DFT results

Calculations on hexagonal WCuSe2 (P6_3mc) with PET-OMat-S (machine-learned potential) yield an elastic constant C44 of 36.55 GPa, a Poisson's ratio (Hill average) of 0.340, a longitudinal speed of sound in a polycrystal of 3.940 km/s, a transverse speed of sound in a polycrystal of 1.940 km/s and an elastic Debye temperature of 246.4 K.

With SevenNet-0 (machine-learned potential), we obtain for Ni2AuPb (P4/mmm) an elastic constant C44 of 28.60 GPa, a Poisson's ratio (Hill average) of 0.409, a longitudinal speed of sound in a polycrystal of 3.375 km/s, a transverse speed of sound in a polycrystal of 1.323 km/s and an elastic Debye temperature of 177.5 K.

Calculations on tetragonal SiTe2 (I-42d) with DFT (r2SCAN) yield an elastic constant C44 of 19.97 GPa, a highest zone-centre vibration of the computed cell of 377.5 cm⁻¹, a Poisson's ratio (Hill average) of 0.230, a longitudinal speed of sound in a polycrystal of 2.692 km/s, a transverse speed of sound in a polycrystal of 1.594 km/s and an elastic Debye temperature of 161.4 K.

Calculations on rhombohedral Cd4Mg3Se2Te5 (R3m) with PET-MAD-S 1.6+D3(BJ) (machine-learned potential) yield an elastic constant C44 of 12.12 GPa, a Poisson's ratio (Hill average) of 0.350, a longitudinal speed of sound in a polycrystal of 3.494 km/s, a transverse speed of sound in a polycrystal of 1.680 km/s and an elastic Debye temperature of 177.3 K.

With PET-OMat-S (machine-learned potential), we obtain for trigonal VTiSn2C4 (P3m1) an elastic constant C44 of 21.04 GPa, a Poisson's ratio (Hill average) of 0.357, a longitudinal speed of sound in a polycrystal of 5.971 km/s, a transverse speed of sound in a polycrystal of 2.816 km/s and an elastic Debye temperature of 387.1 K.

Calculations on tetragonal YCu3P (I4mm) with PET-OMAD-S (machine-learned potential) yield an elastic constant C44 of 59.70 GPa, a Poisson's ratio (Hill average) of 0.302, a longitudinal speed of sound in a polycrystal of 5.193 km/s, a transverse speed of sound in a polycrystal of 2.768 km/s and an elastic Debye temperature of 375.0 K.

With PET-OMat-S (machine-learned potential), we obtain for tetragonal Sc3HfCu2 (P4/mmm) an elastic constant C44 of 52.58 GPa, a Poisson's ratio (Hill average) of 0.299, a longitudinal speed of sound in a polycrystal of 4.571 km/s, a transverse speed of sound in a polycrystal of 2.446 km/s and an elastic Debye temperature of 304.1 K.

Calculations on hexagonal LuPdSi (P6_3/mmc) with N12 yield an elastic constant C44 of 71.89 GPa, a Poisson's ratio (Hill average) of 0.283, a longitudinal speed of sound in a polycrystal of 4.742 km/s, a transverse speed of sound in a polycrystal of 2.608 km/s and an elastic Debye temperature of 333.2 K.